First-principles data

[r²SCAN+rVV10//rev-vdW-DF2] NH2 adsorbed on the MeCp-precovered Ir(111) surface (1.9 MeCp/nm²), surface cell area 1.61 nm² (remark: the same calculation in rev-vdW-DF2 missed its lab check on clean surfaces): formation energy (against NH3(g) and H2(g)) = -0.29 eV
[LAK on r²SCAN geometries] amorphous In-Ga-O with In:Ga = 3:1, In atom (bonded to 5 O; 2.69 Å from the defect) at interstitial H (charge -1; as a hydroxyl; nearest metals In at 2.7 Å, In at 2.7 Å, In at 2.7 Å, Ga at 2.8 Å and In at 3.2 Å) (remark: such values missed their lab check, which had only other elements; a learned potential made the glass; metals trap two of the electrons, and in HSE06 such forms are almost never as stable as charge +1; includes a lasting rearrangement of the glass): quadrupole coupling C_Q of ¹¹⁵In = 223 MHz
[DFT-r2SCAN] alpha-quartz SiO2 (P3221), B on Si's site next to interstitial F, charge -1, C1 symmetry, local vibrational mode: the highest of 4, mainly a stretch of O-B (remark: its lab check passed, but had no case like this): isotope shift of the harmonic wavenumber (¹⁰B in place of ¹¹B at the defect's B) = 36.3 cm-1, isotope shift of the harmonic wavenumber (¹⁸O in place of ¹⁶O at an O 1.36 Å from the defect's B) = -24.4 cm-1
[a mean-field microkinetic model on RPBE//rev-vdW-DF2 (worse than guessing on published processes)] thermal atomic layer deposition of Ru on Ru(0001) from Ru(dmbd)(CO)3 and (CH3)3CNH2, with the metal precursor dosed first, doses: 10 Pa for 2 s then 100 Pa for 10 s, with 5 s purges, dmbd: 2,3-dimethylbutadiene (remark: this model missed its lab check; the model has no sink for the precursor's carbon, so any that stays limits growth; no growth of Ru, with solid C favoured; that may be false, as this functional puts deposition too far uphill): net Ru growth per cycle (100 °C) = 0.00 atoms/nm², net Ru growth per cycle (200 °C) = 0.00 atoms/nm², net Ru growth per cycle (300 °C) = 0.00 atoms/nm²
[PBE0-D3(BJ)//ωB97M-V] the gas-phase reaction Mo(NtBu)2(StBu)2 → Mo(NtBu)2(SH)(StBu) + Me2C=CH2 (remark: not checked against measurements): activation enthalpy at 298 K (one step) = 195.1 kJ/mol
[r²SCAN+rVV10//rev-vdW-DF2] the reaction Rh(CH2CHCH2)3* + H* → Rh(CH2CHCH2)2* + CH3CHCH2* on Rh(111) precovered with 5.1 H per nm², 1.57 nm² cell (remark: the same calculation in rev-vdW-DF2 missed its lab check on clean surfaces' barriers; a lower path, on which other bonds change too, may exist; only an estimate, as no saddle converged; the slab's lower magnetic state isn't used): activation barrier from the separately adsorbed reactants = 0.57 eV
[r²SCAN+rVV10 on rescaled rev-vdW-DF2 geometries] one boron atom incorporated on the titanium sublattice of Al3Ti at 1.3 Å below the aluminum-terminated (110) face, B does not stay on-site when relaxed (remark: the same calculation in rev-vdW-DF2 missed its lab check on pure metals; metastable, as a structure with a displaced host atom lies lower): substitution energy (B taken from gaseous BH3 minus 3/2 H2, Ti returned to solid Ti) = 2.59 eV, segregation energy (from the like site 4.0 Å deep, negative if this site is favored) = 0.08 eV
[r²SCAN on r²SCAN+rVV10 geometries] Si(100)-(2×1):H with H–Si–Si–H dimers, C atom (bonded to 2 H, and to 2 Si of the surface) of intact adsorbed CH2, coverage = 0.85/nm2 (remark: at best metastable, as a reacted form is lower; a bond of the surface opens): Bader charge of C (ground state) = -1.17 e, Bader charge of C (with the core hole, counting its charge) = -1.62 e, adsorbate's gain of Bader electrons with the core hole (which overstates the charge transfer) = 0.53
[r²SCAN+rVV10] monoclinic P21/c ZrO2 with 6.25% cation-site Al doping and 1.56% of O sites vacant for charge compensation, on a (111) polar-phase template at +3% epitaxial strain, in its own energetically favored orientation, one Zr30Al2O63 quasirandom configuration: density = 5.784 g/cm³, effective polar phonon frequency = 334 cm-1
[DFT-r2SCAN] gold dialuminide (Fm-3m, cubic), N interstitial defect, in equilibrium with N2 at 1 bar, compound phases excluded (remark: not checked against measurements): log10 of the solubility in N atoms per host atom (100 °C) = -22.1, log10 of the solubility in N atoms per host atom (400 °C) = -13.8, log10 of the solubility in N atoms per host atom (800 °C) = -9.9
[rev-vdW-DF2] CoCp adsorbed on Si-terminated CoSi2(111): shortest bond from adsorbate Co to surface Si = 2.48 Å, shortest bond from adsorbate Co to surface Co = 2.73 Å, longest Co-C bond length within the adsorbate = 2.09 Å, C-C bond length within the adsorbate = 1.43 Å
[r²SCAN+rVV10] β-Si3N4(0001) with 6.0 NH2 and 6.0 NH per nm², Hf atom (in H4HfN2; bonded to 2 N, and to 4 N of the surface) of the adsorbed product of the step N-H* + N-Hf(NH2)3* → (N)2Hf(NH2)2* + NH3 (earlier: HfCl4 binds at N-H and loses Cl as HCl, then NH3 replaces the grafted group's Cl with NH2, releasing HCl (three times)), coverage 0.67 per nm² (remark: the product may have lower forms): shortest bond length Hf-N = 2.07 Å, longest bond length Hf-N = 2.10 Å, shortest bond length Hf-N (to the surface) = 2.08 Å, longest bond length Hf-N (to the surface) = 2.60 Å, height above the adsorbate-free surface's top heavy atom = 0.5 Å
[DFT-r2SCAN] zinc blende Ge0.5Si0.5 (F-43m, cubic), C substitutional on Ge, ordered approximant, zero net defect charge: on-site force constant of C (in any direction) = 12.5 eV/Å²
[ωB97M-V//ωB97X-D3(BJ)] gas-phase ion-pair formation e⁻ + Hf(OMe)4(AsH3) → Hf(OMe)4⁻ + AsH3⁺ + e⁻ (remark: not checked against measurements): thermochemical threshold energy at 0 K = 10.55 eV
[LC-ωPBE-D3(BJ)/SMD//B3LYP-D4] aqueous-phase H2O2/HCl oxidation of the Si–Si bond in a SiH(SiH3)2-SiH3 cluster representing silicon, one-step oxidation mechanism, with 3 additional explicit waters, etchant as a preformed complex at 1 M (remark: this method missed its lab check): Gibbs energy of the reactant complex relative to the separated reactants (25 °C) = 29.6 kJ/mol, Gibbs energy of the transition state relative to the separated reactants (2 Si-O bonds form, Si-Si breaks, O-O breaks and H transfer, 25 °C) = 166.5 kJ/mol, Gibbs energy of the product complex relative to the separated reactants (25 °C) = -448.9 kJ/mol
[ωB97X-D3(BJ)] gas-phase reaction of Rh(CH2CHCH2)(CO) with SiH4 giving the oxidative-addition product RhH(CH2CHCH2)(SiH3)(CO) (remark: the bond is only partly broken in the product): reaction entropy at 298 K and 1 bar = -145.1 J/(mol K), zero-point contribution to the reaction enthalpy = 7.8 kJ/mol